DFT results

*NH₃ → *NH₂ + *H over Pt(111) by rev-vdW-DF2 (remark: not checked against measurements) -> energy change of the surface reaction, each species adsorbed on its own 0.56 eV
Al vacancy on Al-terminated L12 Al3Sc(110), bulk-terminated, minimum-surface-energy termination by r2SCAN + transition-state theory with r2SCAN vibrations (remark: this method missed its lab check on pure metals' adatoms) -> log10 D_defect (cm²/s) at 300 °C, ⊥ [001] -12.9, lg(δD) for surface mass transport, δD in cm³/s, T = 100 °C, across [001], stoichiometric crystal -32.3, lg(δD) for surface mass transport, δD in cm³/s, T = 300 °C, across [001], stoichiometric crystal -24.4, lg(δD) for surface mass transport, δD in cm³/s, T = 400 °C, across [001], stoichiometric crystal -22.2
amorphous InGaZnO₄ cooled from the melt at 270 K/ps, O atom (bonded to 2 In and 1 Ga; to 3 In and 1 Ga without the defect; 2.29 Å from the defect) at an O vacancy (charge 0; the missing O was bonded to 1 In and 2 Ga; nearest metals Ga at 1.7 Å, In at 2.0 Å, Ga at 2.1 Å, Ga at 3.0 Å and Zn at 3.3 Å) by HSE06 on r2SCAN geometries (remark: such values missed their lab check; a learned potential made the glass) -> C_Q(¹⁷O) 4.36 MHz
4H-SiC [P63mc], interstitial B, 4H polytype, charge +1, atom: Si with 4 C at 1.84 to 1.94 Å and 1 B at 2.21 Å, 2.2 Å from the defect by DFT (r2SCAN) -> QTAIM atomic charge of Si in the ground state 2.74 e, change in Si Bader charge relative to the perfect crystal 0.00 e
the gas-phase dissociative ionization e⁻ + Si(SiH3)F → Si(SiH3) + F⁺ + 2 e⁻ by B2GP-PLYP-D3(BJ)//ωB97X-D3(BJ) (remark: not checked against measurements) -> thermochemical threshold at 0 K 23.29 eV
the reaction C2H4* → CH2CH* + H* on Cu(111) by harmonic transition-state theory on rev-vdW-DF2 (remark: this method missed its lab check on barriers) -> 200 °C forward rate constant, log10(k/s⁻¹) -0.5, 300 °C forward rate constant, log10(k/s⁻¹) 1.8, 400 °C forward rate constant, log10(k/s⁻¹) 3.4, log10 of the site-normalized backward rate constant in s⁻¹ at unit coverages, 300 °C 7.2, log10 of the reaction probability per incident gas molecule at 300 °C -10.4
α-cristobalite SiO2(101) with 4.9 single silanols per nm², etch step (*O)2Si(OH)2 + H2O(g) → (*O)Si(OH)3 + *OH (H2O breaking the Si-O back bond; once the site has reacted with 1 H2O), 1.63 nm² cell by r2SCAN+rVV10 (remark: this method missed its lab check on barriers; a higher saddle may lie on the way) -> activation energy E_a with respect to the adsorbed reactant state 1.40 eV, saddle-point energy relative to the separated-reactant asymptote 0.63 eV, reverse barrier 0.86 eV
the reaction C2H2* → 2 CH* on Al-terminated Al3Ta(110) by optB88-vdW//rev-vdW-DF2 (remark: the same calculation in rev-vdW-DF2 missed its lab check) -> barrier height from the adsorbed reactant to the transition state 0.84 eV, transition-state energy referenced to the vapor-phase reactant -0.91 eV
Nb₄N₃ [No. 139], vacancy-assisted Cu migration, on the Nb sublattice, in a pair with one Nb vacancy by DFT (r2SCAN) (remark: not checked against measurements) -> solute–vacancy binding energy (positive = attractive) 0.30 eV
reaction Ni(Cp)* + H* → Ni* + CpH* on Ni(111) by r2SCAN+rVV10//rev-vdW-DF2 (remark: this method puts whole depositions too far uphill) -> energy change of the surface reaction, each species adsorbed on its own 0.90 eV
a 2-atom Mo cluster on bare Si0.5Ge0.5(100), with buckled dimers (p(2×2)), lowest form found, unreacted with the surface by r2SCAN+rVV10 (remark: this method missed its lab check; an atom lies within the surface; rests on an intact structure that is metastable against reacting with the surface) -> E/atom above the bulk metal 1.66 eV, E_b/n relative to isolated gas-phase atoms (positive = bound) 4.33 eV
GaN [No. 186], Cu on an interstitial site at the deformation-type I2 stacking fault on (0001), net charge +1 e by HSE06 on r2SCAN geometries (remark: not checked against measurements) -> minimum segregation energy over sites in the planar fault, for the side of the polar fault on which the defect has the lower energy, negative if bound to the fault -0.098 eV